Simulation summary

hexagonal MnSc2GaO6 [No. 187] by r2SCAN → largest atomic moment 3.08 μB, magnetisation 0.00 T
monoclinic CaRuSiO5 [No. 15] by r2SCAN → largest atomic moment 0.85 μB, magnetisation 0.00 T, lead of parallel spins over the best other order -135.2 meV per magnetic atom
monoclinic NiInF6 [No. 13] by r2SCAN+U (remark: the magnetic order is undecided) → largest atomic moment 0.90 μB, magnetisation 0.00 T, lead of parallel spins over the best other order 0.0 meV per magnetic atom
SrEuSe2 [P-3m1] by r2SCAN → largest atomic moment 6.89 μB, magnetisation 0.67 T, lead of parallel spins over the best other order 1 meV per magnetic atom
tetragonal K2CrCl4F [No. 123] by r2SCAN+U → largest atomic moment 2.47 μB, magnetisation 0.00 T, lead of parallel spins over the best other order -13.3 meV per magnetic atom
HgCoMn2Se4 [Pmn21] by r2SCAN → largest atomic moment 4.27 μB, magnetisation 0.41 T, lead of parallel spins over the best other order -129 meV per magnetic atom
orthorhombic BaNiF5 [No. 71] by r2SCAN+U → largest atomic moment 0.91 μB, magnetisation 0.00 T, lead of parallel spins over the best other order -53 meV per magnetic atom
ScMn2Si2 [I4/mmm] by r2SCAN → largest atomic moment 2.35 μB, magnetisation 0.00 T, size of the spin polarisation at Fermi level 0.0 %, lead of parallel spins over the best other order -29 meV per magnetic atom
CuMo2Cl7 [P21/m] by r2SCAN+rVV10 → largest atomic moment 1.73 μB, magnetisation 0.00 T
Li3Fe5VF18 [P321] by r2SCAN+U → largest atomic moment 4.08 μB, magnetisation 0.76 T, lead of parallel spins over the best other order -6 meV per magnetic atom
rhombohedral LiTl3MnCl6 [No. 166] by r2SCAN+U+rVV10 → largest atomic moment 4.48 μB, magnetisation 0.00 T, lead of parallel spins over the best other order -1 meV per magnetic atom
rhombohedral RhTi3Te5 [No. 160] by r2SCAN+rVV10 → largest atomic moment 0.87 μB, magnetisation 0.00 T, size of the spin polarisation at Fermi level 0.0 %
tetragonal CrNbF6 [No. 87] by r2SCAN+U → largest atomic moment 3.14 μB, magnetisation 0.45 T, lead of parallel spins over the best other order 2 meV per magnetic atom
monoclinic Mo3O5 [No. 15] by r2SCAN+U → largest atomic moment 1.61 μB, magnetisation 0.00 T
trigonal LiCo3Si2 [No. 164] by r2SCAN → largest atomic moment 0.46 μB, magnetisation 0.00 T, size of the spin polarisation at Fermi level 0.0 %, lead of parallel spins over the best other order -11 meV per magnetic atom
K6FeCrS6 [Cm] by r2SCAN → largest atomic moment 3.46 μB, magnetisation 0.00 T, lead of parallel spins over the best other order -116 meV per magnetic atom
tetragonal ScMn2P2 [No. 139] by r2SCAN → largest atomic moment 2.26 μB, magnetisation 0.78 T, size of the spin polarisation at Fermi level 14 %, lead of parallel spins over the best other order 82 meV per magnetic atom
monoclinic FeV2Se4 [No. 12] by r2SCAN → largest atomic moment 3.50 μB, magnetisation 0.00 T, size of the spin polarisation at Fermi level 0.0 %
orthorhombic MnFe3B2 [No. 42] by r2SCAN → largest atomic moment 2.63 μB, magnetisation 2.01 T, size of the spin polarisation at Fermi level 25 %, lead of parallel spins over the best other order 85 meV per magnetic atom
trigonal AgMnSbO6 [No. 149] by PBE → largest atomic moment 1.87 μB, magnetisation 0.14 T, size of the spin polarisation at Fermi level 62 %, lead of parallel spins over the best other order 38 meV per magnetic atom
monoclinic Li2Mn3V2Cl12 [No. 12] by PBE → largest atomic moment 4.29 μB, magnetisation 0.00 T, lead of parallel spins over the best other order -31 meV per magnetic atom
USbN [I4/mmm] by r2SCAN+rVV10 → largest atomic moment 1.63 μB, magnetisation 0.00 T, size of the spin polarisation at Fermi level 0.0 %, lead of parallel spins over the best other order -11 meV per magnetic atom
monoclinic MnCl3 [No. 12] by r2SCAN+rVV10 → largest atomic moment 3.56 μB, magnetisation 0.00 T, lead of parallel spins over the best other order -33 meV per magnetic atom
trigonal Ti2MnCo2Sb3 [No. 144] by r2SCAN → largest atomic moment 4.02 μB, magnetisation 0.32 T, size of the spin polarisation at Fermi level 88 %, lead of parallel spins over the best other order 5.6 meV per magnetic atom
triclinic ScCrF5 [No. 2] by r2SCAN+U+rVV10 (remark: the magnetic order is undecided) → largest atomic moment 3.03 μB, magnetisation 0.00 T, lead of parallel spins over the best other order 0.0 meV per magnetic atom
tetragonal CuVBr4 [No. 112] by r2SCAN (remark: the magnetic order is undecided) → largest atomic moment 1.75 μB, magnetisation 0.12 T, lead of parallel spins over the best other order 1 meV per magnetic atom
Co2TeSe [Pmmn] by r2SCAN+rVV10 → largest atomic moment 1.51 μB, magnetisation 0.00 T, size of the spin polarisation at Fermi level 0.0 %, lead of parallel spins over the best other order -4 meV per magnetic atom
tetragonal Mg4Mn2HfO8 [No. 139] by r2SCAN+U → largest atomic moment 4.20 μB, magnetisation 0.00 T, lead of parallel spins over the best other order -62 meV per magnetic atom
monoclinic NaCrPO4 [No. 15] by r2SCAN+U+rVV10 → largest atomic moment 3.09 μB, magnetisation 0.00 T, lead of parallel spins over the best other order -7.1 meV per magnetic atom
orthorhombic FeCl2 [No. 36] by r2SCAN+U+rVV10 → largest atomic moment 3.61 μB, magnetisation 0.72 T, lead of parallel spins over the best other order 3 meV per magnetic atom; vs measured: FeCl2 (hexagonal, R-3m): ordered moment = 4.4 μB (for Fe, neutron diffraction); FeCl2 (phase not stated): saturation magnetisation = 0.758 T (single crystal, along c, 1.3 K, field-induced saturation of a metamagnet)
InCrO2 [R-3m] by r2SCAN+U → largest atomic moment 2.44 μB, magnetisation 0.00 T, size of the spin polarisation at Fermi level 0.0 %, lead of parallel spins over the best other order -7 meV per magnetic atom
monoclinic FeHfTa4O13 [No. 8] by PBE → largest atomic moment 3.23 μB, magnetisation 0.17 T, size of the spin polarisation at Fermi level 100 %, lead of parallel spins over the best other order 0.0 meV per magnetic atom